crystal & symmetry & method & result \\
\hline
In$_2$ZrSe$_3$ & P2$_1$/m, monoclinic & r2SCAN+rVV10 & hole DOS mass m$_{dh}$ 0.85 m_e; hole effective density of states (Nv) at 300 K 2e+19 cm^-3; energy offset between the first and second valence bands 0.64 eV \\
CaY$_2$Au$_6$ & P6/mmm, hexagonal & r²SCAN & stiffness coefficient c$_{11}$ 153 GPa; stiffness coefficient c$_{12}$ 145 GPa; stiffness coefficient c$_{13}$ 51.1 GPa; stiffness coefficient c$_{33}$ 86.7 GPa; stiffness coefficient c$_{44}$ 19.4 GPa \\
Sr$_2$Cu$_3$O$_4$I$_2$ & I4/mmm, tetragonal & r2SCAN shifted to the HSE06 gap & static index of refraction (electronic only) 2.12; optical permittivity ε$_{opt}$ 4.50; n at 589 nm 2.31; optical birefringence (λ → ∞) 0.345; Δn at 589 nm 0.558; energy at which direct absorption first reaches 1 per micrometre 2.69 eV \\
CaBi(AsO$_4$)$_2$ & I$\bar{4}$, tetragonal & r²SCAN & reflectance trough wavelength 740 nm; reflectivity at the dip 5 % \\
CaBiNiO5 & P21/c & HSE06 & calculated band-gap energy 2.44 eV \\
orthorhombic osmium hexafluoride & - & r2SCAN+rVV10 & nearest-neighbour bond length d(Os–F) 1.83 Å \\
Ni$_5$Cu$_2$Ga & I4/mmm, tetragonal & r²SCAN & optical reflectivity R at 450 nm 61 %; optical reflectivity R at 550 nm 67 %; optical reflectivity R at 633 nm 68 %; optical reflectivity R at 650 nm 69 % \\
Sr$_2$MgBi$_2$ & Cmc2$_1$, orthorhombic & r2SCAN+rVV10 & density of states effective mass for electrons 0.31 m_e; effective density of states at the conduction band edge at 300 K 4.3e+18 cm^-3; gap to the next-higher conduction band 0.46 eV; effective hole mass 0.55 m_e; hole DOS mass m$_{dh}$ 0.83 m_e; hole effective density of states (Nv) at 300 K 1.9e+19 cm^-3 \\
CrSbI$_6$ & C2, monoclinic & r2SCAN+U+rVV10 & magnetization 0.11 T \\
La2ZrRh4As3 & P-4m2 & r²SCAN & real part of the dielectric function at 633 nm 7.6; imaginary relative permittivity (2nk) at 633 nm 18 \\
tetragonal RbCrF3 perovskite & I4/mcm & r2SCAN+U & net spin moment 0.00 Bohr magnetons per atom \\
Ba$_6$Sr$_3$Pt & Cmcm, orthorhombic & r²SCAN & N(E$_F$) with SOC 0.81 per eV per atom \\